[r2SCAN+rVV10] a free-standing (110) film of 6 cation layers cut from tetragonal (P42/nmc) ZrO2, indexed on a 3.6 × 3.6 × 5.2 Å cell, with 1 × (O replaced by 2 Cl) on each face per 26 Å² cell (remark: not checked against measurements; it may have no barrier to the lower form; only metastable): mean bond length of Cl bound to 2 cations (at the face with the lower vacuum level) = 2.60 Å, mean Bader charge of Cl bound to 2 cations (at the face with the lower vacuum level) = -0.64 e, mean bond length of O bound to 2 cations (at the face with the lower vacuum level) = 1.90 Å, mean Bader charge of O bound to 2 cations (at the face with the lower vacuum level) = -1.13 e, mean bond length of O bound to 4 cations (at the face with the lower vacuum level) = 2.21 Å, mean Bader charge of O bound to 4 cations (at the face with the lower vacuum level) = -1.36 e
[r2SCAN+rVV10] Pca2_1 HfO2 (001) slab in vacuum (6 cation layers), c as polar axis, positive polar surface decorated with Cl⁻ and negative one with H⁺, areal density 1 per 26 Å² each (remark: not checked against measurements): mean bond length of Cl bound to 2 cations (at the polarization's positive face) = 2.66 Å, mean Bader charge of Cl bound to 2 cations (at the polarization's positive face) = -0.70 e, mean bond length of O bound to 2 cations (at the polarization's positive face) = 1.98 Å, mean Bader charge of O bound to 2 cations (at the polarization's positive face) = -1.27 e, mean bond length of O bound to 3 cations (at the polarization's positive face) = 2.11 Å, mean Bader charge of O bound to 3 cations (at the polarization's positive face) = -1.26 e